Simulation summary

(101)-oriented α-cristobalite SiO2 with a single-silanol surface concentration of 4.9 × 10¹⁴ cm⁻², V atom (in C3H8O3V; bonded to 3 O, and to O of the surface) of the adsorbed product of the step O-VO(OiPr)2* + H2O → O-VO(OH)(OiPr)* + iPrOH (earlier: VO(OiPr)3 binds at O-H and loses OiPr as iPrOH), coverage 0.61 × 10¹⁴ cm⁻² | HSE06 ΔSCF on r²SCAN+rVV10 geometries (remark: not checked against measurements; the product may have lower forms; less sure, as electrons probably drifted into a level that the hole pulls down; less sure for a transition metal in a compound) | core-level V 2p3/2 binding-energy shift (relative to V bonded to 4 O in gaseous VO(OiPr)3): 0.88 eV